Simulation summary

Cs2EuBr2Cl2 (space group I4/mmm) was studied in r2SCAN+rVV10 shifted to the HSE06 gap, where its ordinary-ray index of refraction at a wavelength of 589 nm equals 1.67 and its refractive index n$_c$ at 589 nm equals 1.66.

Cs4AgIBr2 (space group P2/m) was studied in r2SCAN+rVV10 shifted to the HSE06 gap, where its n$_a$(589 nm) equals 1.94, its refractive index at 589 nm normal to the ab plane equals 1.96 and its refractive index n$_b$ at 589 nm equals 2.03.

C$_{15}$H$_{14}$CoN$_2$O$_4$ (space group P$\bar{1}$, triclinic) was studied in r2SCAN+rVV10 shifted to the HSE06 gap, where its refractive index at 589 nm for light polarized at 43° to a equals 1.57, its RI at 589 nm (vibration direction 40° from b) equals 1.81 and its n(589 nm) at 46° from c equals 2.04.

Within r2SCAN shifted to the HSE06 gap with spin–orbit coupling, ZnTlSb (space group Pnma, orthorhombic) is found to have a n$_a$(589 nm) of 6.00, a refractive index n$_b$ at 589 nm of 5.19 and a refractive index n$_c$ at 589 nm of 6.18.

HgCoCl$_4$ (space group P$\bar{4}$2c, tetragonal) was studied in r2SCAN+U+rVV10 shifted to the HSE06 gap, where its ordinary-ray index of refraction at a wavelength of 589 nm equals 1.91 and its refractive index n$_c$ at 589 nm equals 1.93.

C$_{15}$H$_{12}$BrN$_3$O (space group P2$_1$, monoclinic) was studied in r2SCAN+rVV10 shifted to the HSE06 gap, where its n(589 nm) nearly ⊥ bc equals 1.76, its refractive index n$_b$ at 589 nm equals 1.94 and its n(589 nm) at 8° from c equals 1.95.

Rb4InAsCl12 (space group P4/mmm) was studied in r2SCAN+rVV10 shifted to the HSE06 gap, where its ordinary-ray index of refraction at a wavelength of 589 nm equals 2.04 and its refractive index n$_c$ at 589 nm equals 2.31.

Within r2SCAN+rVV10 shifted to the HSE06 gap, KTl₂NdI₆ (space group R3) is found to have an ordinary-ray index of refraction at a wavelength of 589 nm of 2.16 and a refractive index n$_c$ at 589 nm of 2.11.

Within r2SCAN+rVV10 shifted to the HSE06 gap, Bi2O2(C4O4) (space group C2/m) is found to have a refractive index at 589 nm for light polarized at 35° to a of 1.94, a refractive index n$_b$ at 589 nm of 2.21 and a n(589 nm) at 40° from c of 2.33.

Within r2SCAN+U+rVV10 shifted to the HSE06 gap, KMoCl$_5$ (space group C2/c, monoclinic) is found to have a n(589 nm) at 3° from c of 1.94, a refractive index n$_b$ at 589 nm of 2.22 and a n(589 nm) nearly ⊥ bc of 2.23.

Within r2SCAN+U shifted to the HSE06 gap, Ba$_3$Zr$_2$MoO$_9$ (space group C2/m, monoclinic) is found to have a n(589 nm) at 43° from c of 2.28, a refractive index n$_b$ at 589 nm of 2.32 and a refractive index at 589 nm for light polarized at 44° to a of 2.32.

Within r2SCAN+U shifted to the HSE06 gap, PbCdMn$_2$F$_8$ (space group Cmmm, orthorhombic) is found to have a n$_a$(589 nm) of 1.61, a refractive index n$_b$ at 589 nm of 1.61 and a refractive index n$_c$ at 589 nm of 1.64.

Within r2SCAN+U shifted to the HSE06 gap, Ba$_2$MnF$_6$ (space group P$\bar{3}$m1, trigonal) is found to have an ordinary-ray index of refraction at a wavelength of 589 nm of 1.59 and a refractive index n$_c$ at 589 nm of 1.60.

C12H15N5O5 (space group P-1) was studied in r2SCAN+rVV10 shifted to the HSE06 gap, where its refractive index at 589 nm for light polarized at 37° to a equals 1.52, its n(589 nm) at 27° from c equals 2.01 and its RI at 589 nm (vibration direction 21° from b) equals 2.15.

Within r2SCAN+rVV10 shifted to the HSE06 gap, TlHoSe$_2$ (space group R$\bar{3}$m, rhombohedral) is found to have an ordinary-ray index of refraction at a wavelength of 589 nm of 2.97 and a refractive index n$_c$ at 589 nm of 3.11.

Within r2SCAN+U+rVV10 shifted to the HSE06 gap, FeUBr$_6$ (space group C2/m, monoclinic) is found to have a refractive index n$_b$ at 589 nm of 1.95, a n(589 nm) at 47° from c of 2.05 and a refractive index at 589 nm for light polarized at 28° to a of 2.06.

Sc2S3 (space group R-3m) was studied in r2SCAN+rVV10 shifted to the HSE06 gap, where its ordinary-ray index of refraction at a wavelength of 589 nm equals 2.79 and its refractive index n$_c$ at 589 nm equals 2.52.

Within r2SCAN+rVV10 shifted to the HSE06 gap, RbLiPuCl$_6$ (space group P$\bar{3}$1c, trigonal) is found to have an ordinary-ray index of refraction at a wavelength of 589 nm of 1.74 and a refractive index n$_c$ at 589 nm of 1.70.

Within r2SCAN shifted to the HSE06 gap, BaPbTeO$_6$ (space group P312, trigonal) is found to have an ordinary-ray index of refraction at a wavelength of 589 nm of 1.96 and a refractive index n$_c$ at 589 nm of 1.88.

Within r2SCAN+rVV10 shifted to the HSE06 gap, ordered FrI₀.₅Cl₀.₅ (space group R3̄m) is found to have an ordinary-ray index of refraction at a wavelength of 589 nm of 1.72 and a refractive index n$_c$ at 589 nm of 1.73.

Hg$_3$PuSe$_2$Cl$_6$ (space group C2/m, monoclinic) was studied in r2SCAN+rVV10 shifted to the HSE06 gap, where its n (λ = 589 nm, E nearly ⊥ ab) equals 2.16, its RI at 589 nm (vibration direction 8° from b) equals 2.39 and its refractive index at 589 nm for light polarized at 4° to a equals 2.52.

Within r2SCAN+rVV10 shifted to the HSE06 gap, Na$_3$P$_3$O$_9$·6H$_2$O (space group P$\bar{1}$, triclinic) is found to have a n(589 nm) at 16° from c of 1.47, a RI at 589 nm (vibration direction 50° from b) of 1.47 and a RI at 589 nm (vibration direction 43° from b) of 1.48.

Within r2SCAN+U shifted to the HSE06 gap, MnFeSiO4 (space group Pnma) is found to have a n$_a$(589 nm) of 1.83, a refractive index n$_b$ at 589 nm of 1.85 and a refractive index n$_c$ at 589 nm of 1.86. In experiments on it, the refractive index is 1.85 (olivine, at 589 nm, greatest principal value).

Within r2SCAN+rVV10 shifted to the HSE06 gap, MgScGaCl$_6$ (space group P$\bar{3}$1c, trigonal) is found to have an ordinary-ray index of refraction at a wavelength of 589 nm of 1.91 and a refractive index n$_c$ at 589 nm of 1.92.